Q: What does r²SCAN+U fit to orders give for Ni$_{2}$AgRbF$_{6}$ in No. 225?
A: The spin-wave bandwidth (total-energy mapping method) is 68 meV, the Curie–Weiss temperature Θ$_{CW}$ from exchange parameters fitted to magnetic orderings is -283 K, the spin-wave velocity (total-energy mapping) is 23.9 km/s and the T_N^MF (total-energy mapping) is 264 K.